Formula, Space group, System, Theory, Remark, Result
Sc₄Sr₃O₉, "R3, rhombohedral", -, SOGGA, doubtful: it includes the strain energy of another functional's geometry, formation energy -3.28 eV per atom
AlInTi₄, "P-6m2, hexagonal", -, SOGGA11, -, volume 18.4 Å³ per atom
magnesium carbodiimide, "R-3m, rhombohedral", (0001) in-plane biaxial strain of +2.25%, HSE12, -, calculated band gap 5.68 eV
NbLu₂LiO₆, "R3, rhombohedral", -, DFT-HSE06, -, lowest optical phonon at the zone centre (negative if imaginary) 110.5 cm⁻¹